First-principles data

a-SiO₂ with an OH site density of 4.1 sites/nm², Co(CO)3(NO) adsorbed on a full inhibitor layer of (dimethylamino)trimethylsilane (bound by SiMe3(NMe2) + H* → SiC3H9* + C2H7N; 2.8 per nm²), 10 Pa gas pressure, 1.45 nm² cell by transition-state theory on rev-vdW-DF2//r2SCAN+rVV10 (remark: not checked against measurements; one patch of a glass that a learned potential made; the slab has a lower form; with estimated vibrations) -> log10 of the equilibrium fractional coverage by the intact molecule at 250 °C, ignoring reactions -10.1